Simulation summary

polar orthorhombic (Pca21) HfO2 with Sc on 6.25% of the cation sites and compensating vacancies on 1.56% of the O sites, clamped to the polar phase's (001) plane at +1% biaxial strain, in its own lowest orientation, one quasi-random Hf30Sc2O63 cell / r²SCAN+rVV10 / effective coordination number around Sc 6.2 / mean bond length of scandium atoms 2.139 Å / effective coordination number around Hf 6.7 / mean bond length of hafnium atoms 2.131 Å / effective coordination number around O 3.4 / mean bond length of oxygen atoms 2.131 Å
antipolar o-Hf0.75Zr0.25O2 (Pbca) with 12.5% Sc cation substitution compensated by 3.12% vacancies on the O sublattice, stress-free, Hf21Zr7Sc4O62 SQS supercell, one configuration / r²SCAN+rVV10 / effective coordination number around Sc 6.3 / mean bond length of scandium atoms 2.138 Å / effective coordination number around Hf 6.7 / mean bond length of hafnium atoms 2.125 Å / effective coordination number around Zr 6.4 / mean bond length of zirconium atoms 2.138 Å